Computed values

Formula & Space group & Functional & Remark & Result \\
\hline
Cs$_{2}$Ni$_{15}$Ir$_{3}$In$_{16}$Sb$_{4}$ & R3m, no. 160 & r²SCAN+rVV10 & the magnetic order is undecided & maximum atomic magnetic moment μ$_{max}$ 0.25 μ_B; volume magnetization μ$_{0M}$ 0.02 T; modulus of the electron spin polarization P(E$_{F}$) 9 %; energy change from FM to the most stable non-FM ordering 0.0 meV per magnetic atom \\
Ta$_{7}$Nb$_{6}$Te$_{26}$ & Ama2, no. 40 & r²SCAN+rVV10 & - & sliding barrier ΔE$_{slide}$ 0.50 meV/Å^2; sliding barrier ΔE$_{slide}$ (larger value if there are two inequivalent gaps) 0.50 meV/Å^2 \\